First-principles data

LaCu2Si2 in I4/mmm by LAK (remark: not checked against measurements) -> product of bulk resistivity and electron mean free path for current along a, with constant mean free path 16.5 ×10⁻¹⁶ Ω m², product of bulk resistivity and electron mean free path for current along c, with constant mean free path 13.9 ×10⁻¹⁶ Ω m², ρλ averaged over directions at constant λ 15.5 ×10⁻¹⁶ Ω m²